Computed values

amorphous InGaZnO4, O atom (bonded to 2 Ga and 1 Zn; 3.90 Å from the defect) at interstitial H (charge +1; as a hydroxyl; nearest metals Ga at 2.4 Å, Zn at 2.5 Å, In at 2.7 Å, Ga at 2.8 Å and In at 3.1 Å); DFT-r2SCAN (remark: such values missed their lab check; a learned potential made the glass); quadrupole coupling C_Q of ¹⁷O: 5.23 MHz; field-gradient asymmetry η: 0.45
CCN adsorbed on Si-terminated tetragonal WSi2(112); RPBE//rev-vdW-DF2 (remark: the same calculation in rev-vdW-DF2 missed its lab check); formation energy (against CH4(g), NH3(g) and H2(g)): 4.27 eV
substitutional silicon at the Hf site in the 180° polarization domain wall lying on (110) in Pca2_1 Hf₀.₅Zr₀.₅O₂, with the tetragonal pattern reversed and the polar layers in register, cations ordered in planes that alternate along c, charge 0, defect at (0, 0, 0) of the non-polar parent's cell, one defect per 74 Å² of wall, wall moving with oxygen crossing the cation plane; LDA on r²SCAN+rVV10 geometries (remark: not checked against measurements; depends on the cell's width); highest overall climb for the wall to pass the defect (easier direction): 0.715 eV; highest overall climb for the wall to pass the defect (harder direction): 0.870 eV; barrier for the same area of wall without the defect: 0.257 eV
gas-phase silylation reaction In(CH₃)₃ + SiHCl₃ → In(SiCl₃)(CH₃)₂ + CH₄; ωB97X-D3(BJ); activation entropy at 298 K and 1 bar (from separated reactants, singlet path): -160.9 J/(mol K); zero-point contribution to the activation enthalpy (from separated reactants, singlet path): -1.9 kJ/mol
AlPd (space group P2₁3), (210) slab, outer planes as cut: Pd/Al/Al/Pd at depths of 0.0/0.1/0.2/0.3 Å; optB88-vdW//rev-vdW-DF2 (remark: not checked against measurements); surface energy: 1.95 J/m²
AlAu₂Ti (space group Fm3̄m); TASK (remark: not checked against measurements; the lattice has imaginary phonons at 295 K in one or more functionals); ballistic conductance per area (across the (001) plane): 0.526 ×10¹⁵ S/m²; ballistic conductance per area (across the (110) plane): 0.546 ×10¹⁵ S/m²; ballistic conductance per area (across the (111) plane): 0.584 ×10¹⁵ S/m²; ballistic conductance per area (mean over all planes): 0.554 ×10¹⁵ S/m²
copper (Cu) (space group Fm3̄m), Ta_Cu-H_i pair, cell with 108 lattice sites, defect–defect distance 3.21 Å, 3 bridging host atoms, H 6-fold coordinated to Cu; DFT-r2SCAN (remark: not checked against measurements); binding energy (positive if they attract): -0.151 eV
AlH(CH₃)Br surface species on an Al₃Ti(110) slab with aluminum termination; detailed balance with unit sticking on rev-vdW-DF2 (remark: this method missed its lab check on binding energies); log10 of the desorption rate constant in s⁻¹ (200 °C): -1.5; log10 of the desorption rate constant in s⁻¹ (300 °C): 1.8; log10 of the desorption rate constant in s⁻¹ (400 °C): 4.0
Al at the Σ13 (510)[001] symmetric tilt grain boundary in bcc Mo, one solute atom per 0.76 nm²; DFT-PBEsol (remark: the same calculation in r2SCAN missed its lab check); segregation energy from a substitutional site in bulk Mo (negative if bound) (most stable site): -0.25 eV
bare TiN(100), MoCl5 adsorbed on a full inhibitor layer of 1,2,4-triazole (bound by triazole → C2H2N3* + ½ H2; 5.6 per nm²), 1.78 nm² cell; transition-state theory on r²SCAN+rVV10 (remark: not checked against measurements; with estimated vibrations); Arrhenius activation energy of molecular desorption (400 °C): 1.23 eV; log10 of the prefactor of molecular desorption in s⁻¹ (400 °C): 19.3; log10 of the rate constant of molecular desorption in s⁻¹ (250 °C): 7.4; log10 of the rate constant of molecular desorption in s⁻¹ (400 °C): 10.1; log10 of the rate constant of molecular desorption in s⁻¹ (550 °C): 11.7
α-cristobalite SiO2(101) with 4.9 single silanols per nm², reaction O-MoOCl3* + H → O-MoOCl2* + HCl (ligand's removal by a hydrogen atom; following O-H* + MoOCl4 → O-MoOCl3* + HCl; the grafted Mo is bonded to one O of the surface), 1.63 nm² cell; RPBE//r²SCAN+rVV10 (remark: not checked against measurements); reaction energy (from the separated reactants to the separated products): -2.18 eV
monoclinic (P21/c) HfO2 with Ba on 6.25% of the cation sites and compensating vacancies on 3.12% of the O sites, clamped to the polar phase's (001) plane at +2% biaxial strain, in its own lowest orientation, one quasi-random Hf30Ba2O62 cell; DFT-r2SCAN (remark: not checked against measurements); shortest edge of the pseudocubic cell: 5.130 Å; middle edge of the pseudocubic cell: 5.159 Å; longest edge of the pseudocubic cell: 5.401 Å
aqueous conversion of [Co(HPO4)(H2O)5]⁺ (octahedral, singlet, ligand bound by 1 phosphoryl O, protonated at phosphoryl O) to [Co(H2PO4)(OH)(H2O)4]⁺ (octahedral, singlet, ligand bound by 1 phosphoryl O, protonated at phosphoryl O ×2), balanced by liquid water; ligand, in any protonation state: phosphate; r²SCAN-D4/SMD//B3LYP-D4 with no outer waters (remark: not checked against measurements); standard Gibbs energy change at 25 °C: -9.8 kJ/mol
rutile titanium dioxide (space group P4₂/mnm), Ag incorporated on the Ti sublattice (Ag_Ti), overall spin moment 0 μB when the defect charge is -1, 1 μB when it is -2, metastable arrangement when it is -2; HISS (remark: the spin is unsure; a lower electronic state was found; depends on the cell's size; such values missed their lab check); relaxation energy (charge -1, from the geometry of charge -2): 1.18 eV; Huang Rhys factor (charge -1, from the geometry of charge -2): 24; effective phonon energy (charge -1, along the -1/-2 configuration coordinate): 43 meV; relaxation energy (charge -2, from the geometry of charge -1): 1.30 eV; Huang Rhys factor (charge -2, from the geometry of charge -1): 36; effective phonon energy (charge -2, along the -1/-2 configuration coordinate): 31 meV
the reaction AlCl* → Al* + Cl* on Al/Ni-terminated NiAl(110) precovered with 10.7 O per nm², 0.94 nm² cell; r²SCAN+rVV10//rev-vdW-DF2 (remark: this method puts whole depositions too far uphill; the surface itself rearranges); reaction energy (each species adsorbed separately): 1.26 eV
ditungsten nitride (W₂N) (space group I4₁/amd); PBEsol on r²SCAN geometries; energy of formation: -0.22 eV per atom [lab value: W2N (Fm-3m): formation enthalpy = -17.2 kcal/mol (298 K)]